{"compound": "Zr3AlGe2Si3", "space_group": "Cmcm", "method": "r2SCAN", "volume [Å³/atom]": 17.4}
{"compound": "Li7VAs4 (lithium vanadium arsenide)", "space_group": "#15", "system": "(100) facet", "method": "r²SCAN+rVV10", "ionization energy [eV]": 3.81}
{"compound": "Sr15PdSn8O32 (strontium palladium tin oxide)", "space_group": "#6", "method": "r2SCAN", "formation energy [eV/atom]": -2.52}
{"compound": "SnS2", "space_group": "P-3c1", "method": "HSE06", "computed least direct gap [eV]": 2.40, "measured": "SnS2 (CdI2 type (C6), P-3m1): smallest direct gap = 2.88 eV (direct transition, optical absorption)"}
{"compound": "CsTh2Te3 (cesium thorium telluride)", "space_group": "#164", "method": "r2SCAN", "density [g/cm³]": 7.15, "energy above competing phases [meV/atom]": -12, "cohesive energy [eV/atom]": 4.60, "states at Fermi level [per eV per atom]": 0.48}
{"compound": "BrGdS", "space_group": "#59", "method": "r²SCAN+rVV10", "shear modulus [GPa]": 16, "Young's modulus [GPa]": 39}
{"compound": "Y6Sc13Pt45", "space_group": "R3m", "method": "r2SCAN", "formation energy [eV/atom]": -1.13}
{"compound": "Ba12O20Ti", "space_group": "#81", "method": "HSE06", "computed least direct gap [eV]": 3.21, "computed band gap with spin-orbit coupling [eV]": 3.18}
{"compound": "AlCuP4Si2", "space_group": "#82", "method": "derived from a search for surface states (r²SCAN)", "remark": "may differ on a face or cut of like energy", "share of the crystal's semilocal gap that the face keeps [%]": 22}
{"compound": "La3AgSnS7 (lanthanum silver tin sulfide)", "space_group": "#173", "method": "HSE06", "computed band gap [eV]": 2.97}
{"compound": "Ir2B3 (iridium boride)", "space_group": "#194", "method": "r2SCAN", "formation energy [eV/atom]": -0.15}
{"compound": "AlBeGaGeN4", "space_group": "#7", "method": "DD-RSH-CAM with spin-orbit coupling", "computed band gap [eV]": 5.34}